formula & space group & system & method & volume [Å³ per atom] \\
\hline
Cu$_{2}$InGaS$_{4}$ (copper indium gallium sulfide) & I$\bar{4}$ & - & PBEsol & 19.5 \\
L12 Ni$_{3}$Cr & - & - & r2SCAN & 11.0 \\
Zn$_{3}$NF$_{3}$ & Pm$\bar{3}$m & - & PBEsol & 10.9 \\
Zn-La-Cu compound Zn$_{2}$LaCu & F$\bar{4}$3m & - & MACE-MPA-0 (machine-learned potential) & 20.1 \\
stannite SnHgCu$_{2}$Te$_{4}$ & - & +0.75% biaxial strain in the (001) plane & r2SCAN & 30.5 \\
LaHS$_{2}$ & P2$_{1}$/m & -1% uniaxial strain along [100] & PET-MAD-S 1.6 (machine-learned potential) & 22.3 \\
Ni-Au compound NiAu$_{7}$ & Fm$\bar{3}$m & - & PBEsol & 16.2 \\
ordered Ba$_{0.25}$Ca$_{0.75}$Se & P4/mmm & at 4 GPa & AM05 & 26.6 \\